{"formula": "GaAs (F-43m) at a substitutional C doping level of 6.9×10²⁰ cm⁻³ (Ga-site dopant fraction x = 3.12%)", "case": "non-SOC calculation, ordered array of neutral impurities, host at its undoped r2SCAN lattice constants", "xc": "LAK on r2SCAN geometries", "remark": "not checked against measurements", "height of the L valley above the bottom of the conduction band in the pure host [eV]": 0.269}
{"formula": "gas-phase dissociative electron attachment e⁻ + SnMe2(CF3) → SnMe(CF3) + CH3⁻", "xc": "r2SCAN-D4//ωB97X-D3(BJ)", "remark": "not checked against measurements", "thermochemical threshold E_th(0 K) [eV]": 1.69}
{"formula": "gaseous S3", "case": "name: trisulfur", "xc": "ωB97M-V//ωB97X-D3(BJ)", "energy change of the cation on relaxation from the neutral geometry (with rearrangement) [eV]": -0.69, "energy change of the anion on relaxation from the neutral geometry [eV]": -0.16}
{"formula": "gas-phase dissociation PCl2(OiPr) → PCl2 + OiPr", "xc": "PBE0-D3(BJ)//ωB97X-D3(BJ)", "remark": "not checked against measurements", "dissociation energy at 0 K [eV]": 3.62}
{"formula": "dissociation step CNH(ad) → NH(ad) + C(ad) on β-Mo2N(001) with mixed Mo/N termination", "xc": "harmonic transition-state theory on r2SCAN+rVV10//rev-vdW-DF2", "remark": "the same calculation in rev-vdW-DF2 missed its lab check on barriers; the saddle has no imaginary mode on a rigid slab", "300 °C reverse rate constant per site at unit coverages, log10(k/s⁻¹)": -10.0}
{"formula": "perovskite SrTiO3 with 1 La for Sr and 1 Al for Ti in 4 formula units", "case": "lowest arrangement found, (001) film clamped to the lattice of SrMoO3, space group P1, pseudocubic axes a ≤ b, single domain at 0 K and fixed strain", "xc": "r2SCAN+rVV10 with PBEsol's Born charges and ε∞", "remark": "this method missed its lab check; for one orientation of the dopants; the cell is polar, so this may be a frozen ferroelectric's response; omits the quantum motion that keeps real SrTiO3 non-polar", "avg. static dielectric constant κ": 91.4, "total (electronic + ionic) out-of-plane dielectric constant": 48.0, "zero-frequency relative permittivity along a": 113, "static permittivity in the b direction": 113, "static permittivity ε_c": 48.0}
{"formula": "the gas-phase dissociative ionization e⁻ + CH2FO → CH2F⁺ + O + 2 e⁻", "case": "parent molecule: fluoromethoxy radical", "xc": "B2GP-PLYP-D3(BJ)//ωB97X-D3(BJ)", "remark": "not checked against measurements", "thermochemical threshold E_th(0 K) [eV]": 13.24}
{"formula": "single N-for-O substitution in an amorphous oxide with cation composition In:Ga:Zn = 2:1:2", "case": "O site, original bond lengths 1.80 Å (Ga), 1.96 Å (Zn), 2.10 Å (In)", "xc": "HISS", "remark": "a learned potential made the glass; not checked against measurements, and a related check on crystals missed; one site in one model", "ΔE for filling V_O with ½N2 (q = 0 → -1, E_F = E_CBM, negative if favorable) [eV]": 0.33, "ΔE for filling V_O with ½N2 (q = +2 → -1, E_F = E_CBM, negative if favorable) [eV]": -1.04}
{"formula": "gas-phase reaction Cd(OMe)2 → CdH(OMe) + HCHO", "xc": "CCSD(T)//PBE0-D3(BJ)", "remark": "not checked against measurements", "reaction enthalpy at 298 K [kJ mol⁻¹]": 63.4}
{"formula": "gaseous OsCl3⁺", "case": "triplet, cation of: osmium trichloride", "xc": "ωB97M-V//ωB97X-D3(BJ)", "change in electronic energy from triplet to quintet [eV]": 0.52}
{"formula": "bare W(110)", "case": "surface W atom (bonded to 10 W, and to S of the adsorbate; level with the adsorbate-free surface's top heavy atom) beside reacted MeSO3H (split into CH3O2S (on W) and OH (on W)), coverage 0.88 per nm²", "xc": "r2SCAN+rVV10", "remark": "other products may be lower", "smallest bond length d(W–W) [Å]": 2.64, "maximum W–W bond length [Å]": 3.24, "surface–adsorbate W–S bond length [Å]": 2.40}
{"formula": "amorphous In-Ga-Zn-O (In:Ga:Zn = 5:1:6)", "case": "O atom (bonded to 2 In and 1 Zn; 2.79 Å from the defect) at an O vacancy (charge 0; the missing O was bonded to 1 In, 1 Ga and 1 Zn; nearest metals Ga at 1.5 Å, Zn at 1.7 Å, In at 2.4 Å, Zn at 3.2 Å and In at 3.7 Å)", "xc": "LAK on r2SCAN geometries", "remark": "such values missed their lab check; a learned potential made the glass", "¹⁷O quadrupolar coupling constant C_Q [MHz]": 4.91}
{"formula": "regular Si-N bond near the interface of Si3N4 on Si(001)", "case": "0.5 Å into the Si from interface 1, total charge 0, reaction: Si-N + H2 → Si-H + H-N", "xc": "HSE", "remark": "one path at one site in one model; not checked against measurements", "initial-state energy on the reaction path, measured from the bare neutral site and isolated H2 [eV]": 0.27, "energy at the top of the minimum-energy path relative to the unreacted neutral site and isolated H2 [eV]": 1.72, "energy of the reaction-path end point relative to the neutral site and H2 at infinite separation [eV]": 0.10}
{"formula": "solid Co(C13H15)2 (C13H15 has SMILES CC(C)(C)[c-]1ccc2ccccc21)", "case": "molecular crystal, space group P21/c, 2 formula units per primitive cell", "xc": "PBE0-D4//rev-vdW-DF2", "remark": "the same calculation in rev-vdW-DF2 missed its lab check on differences between like compounds", "electronic sublimation energy (no vibrational corrections) [kJ mol⁻¹]": 120.5, "latent heat of sublimation at 298 K, estimated by subtracting 2RT from the static energy [kJ mol⁻¹]": 115.6, "static sublimation energy (D4 dispersion term only) [kJ mol⁻¹]": 139.8}
{"formula": "Ge(110):H (1 H per top Ge)", "case": "etch step (*Ge)(*GeH)2GeH + H2O(g) → (*Ge)(*GeH)GeH(OH) + *GeH2 (H2O breaking the Ge-Ge chain bond), cell area 1.36 nm²", "xc": "rev-vdW-DF2//r2SCAN+rVV10", "remark": "not checked against measurements", "adsorption energy E_ads before reaction (negative = exothermic) [eV]": -0.13, "product energy relative to the separated reactants [eV]": 0.97}
{"formula": "octafluorocyclobutane adsorbed on bare MgO(100)", "case": "intact molecule, surface coverage 0.71 nm^-2", "xc": "rev-vdW-DF2//r2SCAN+rVV10", "remark": "not checked against measurements", "adsorption energy (negative if bound) [eV]": -0.34}